Computed values

r2SCAN with HSE06 band edges gives Nb_Ti in Sr6TiO8 (space group Fm-3m) (Δμ at the growth limit of lowest defect ΔH_f) (remark: further charges may be stable) a formation energy at the VBM for charge state +1 of -4.56 eV.
r²SCAN predicts that amorphous Fe57B27Nb16 (remark: a learned potential made the glass; the density missed its lab check) has a modulus of elasticity of 168.861 GPa, a mean coordination by solid-angle shells of 11.885 and a mean bond length by solid-angle shells of 2.497 Å.
r²SCAN gives Au-197 Mossbauer data on MgAgAu (space group Cmcm) a quadrupole splitting (QS) at the Au site of -1.34 mm/s, an Au-site V_zz of -11.1 ×10²¹ V/m² and an asymmetry parameter of the electric field gradient at Au of 0.97.
r2SCAN+rVV10 with HSE06 band edges gives the PbSe(110) [Fm-3m]/MgPSe3(0001) [R-3] interface (remark: this method missed its lab check) a conduction-band edge of PbSe above that of MgPSe3 of -0.83 eV.
r²SCAN predicts that Ag5AuIn2 (space group Pbam) has an Au-site V_zz of -6.97 ×10²¹ V/m², an asymmetry parameter of the electric field gradient at Au of 0.72, an absolute value of the nuclear quadrupole coupling constant of gold of 92.1 MHz and a max. NQR freq. (Au) of 49.9 MHz.
r2SCAN + spin-orbit coupling gives SrCuMnS3 (space group P2_1/m) a Cu orbital moment for magnetization along [1 0 0.35] of 0.017 Bohr magnetons, a Mn orbital moment for magnetization along [1 0 0.35] of -0.005 Bohr magnetons and an orbital magnetic moment of manganese with spins along the b axis of 0.005 Bohr magnetons.
r2SCAN + spin-orbit coupling predicts that NbFeIrPt (space group I-4m2) has a niobium orbital moment m_orb for S ∥ c of 0.013 Bohr magnetons, an iridium orbital moment m_orb for S ∥ c of 0.027 Bohr magnetons, a platinum orbital moment m_orb for S ∥ c of 0.010 Bohr magnetons, an orbital moment μ_L of Nb for spins parallel to the a axis of -0.010 Bohr magnetons and an orbital moment μ_L of Fe for spins parallel to the a axis of 0.063 Bohr magnetons.
r²SCAN predicts that the 193Ir Mössbauer spectrum of Ir2HfAl (space group P4/mmm) has a quadrupole splitting (QS) at the Ir site of 2.34 mm/s, an Ir-site V_zz of 14.2 ×10²¹ V/m² and an asymmetry parameter of the electric field gradient at Ir of 0.65.
r2SCAN with HSE06's shift gives amorphous Sb33Ge31Se36 (remark: a learned potential made the glass; this method failed a lab check: Tauc gap, between like materials) a theoretical optical band gap (Tauc) of 0.497 eV.
r2SCAN+rVV10 gives PdPtTe4 (space group P2/m) an asymmetry parameter of the electric field gradient at Pd of 0.17, a Pt-site V_zz of 6.87 ×10²¹ V/m² and an asymmetry parameter of the electric field gradient at Pt of 0.00.
r2SCAN + spin-orbit coupling predicts that BaMgAsF (space group P4/nmm) has a thermopower S (undoped, T = 900 K) of -444 uV/K.
r2SCAN+rVV10 gives YAuS2 (space group C2/c) an Au-site V_zz of -48.2 ×10²¹ V/m², an asymmetry parameter of the electric field gradient at Au of 0.11, an absolute value of the nuclear quadrupole coupling constant of gold of 637 MHz and a max. NQR freq. (Au) of 319 MHz.